Within r²SCAN, from the optical spectrum, Li2Ag2Al intermetallic in R-3m is found to have a free-carrier plasma energy of 7.68 eV.
BaBi2Sb (barium bismuth antimonide) in P4/mmm was studied in r²SCAN, from the optical spectrum, where its free-carrier plasma energy equals 6.28 eV.
ThSbTe in P4/nmm was studied in r²SCAN, from the optical spectrum, where its free-carrier plasma energy equals 4.15 eV.
Within r²SCAN, from the optical spectrum, CaCu3Zn2 intermetallic in Cmmm is found to have a free-carrier plasma energy of 7.15 eV.
NaYI3 (sodium yttrium iodide) in P6_322 was studied in r²SCAN+rVV10, from the optical spectrum, where its free-carrier plasma energy equals 2.17 eV.
YSn3Sb4 (yttrium tin antimonide) in Pm-3m (wavelength: 532, thickness: 10) was studied in PBE, from the optical spectrum, where its free-carrier plasma energy equals 5.40 eV.
Within PBEsol, from the optical spectrum, Ti2B3 in Cmcm (wavelength: 450, thickness: 10) is found to have a free-carrier plasma energy of 3.85 eV.
CaAu5 intermetallic in P6/mmm (wavelength: 633, thickness: 10) was studied in PBEsol, from the optical spectrum, where its free-carrier plasma energy equals 6.03 eV.
Within r²SCAN+rVV10, from the optical spectrum, ThTe (thorium telluride) in P-6m2 is found to have a free-carrier plasma energy of 1.52 eV.
Au3Cd intermetallic in P6_3/mmc (wavelength: 633, thickness: 10) was studied in PBEsol, from the optical spectrum, where its free-carrier plasma energy equals 7.76 eV.
YMgAl intermetallic in P-62m was studied in r²SCAN, from the optical spectrum, where its free-carrier plasma energy equals 1.82 eV.
Ba2Pt4Sb2S in P-3m1 (wavelength: 633, thickness: 10) was studied in PBEsol, from the optical spectrum, where its free-carrier plasma energy equals 3.58 eV.
Within r²SCAN+rVV10, from the optical spectrum, Hf2SnN MAX phase in P63/mmc is found to have a free-carrier plasma energy of 5.72 eV.
Within r²SCAN+rVV10, from the optical spectrum, K5Pd2As2 in Cmcm (wavelength: 633, thickness: 10) is found to have a free-carrier plasma energy of 1.56 eV.
Within r²SCAN, from the optical spectrum, SrAgBr (strontium silver bromide) in P4/nmm is found to have a free-carrier plasma energy of 2.28 eV.
Within r²SCAN+rVV10, from the optical spectrum, BaTaTe3 (barium tantalum telluride) in P6_3/mmc is found to have a free-carrier plasma energy of 2.11 eV.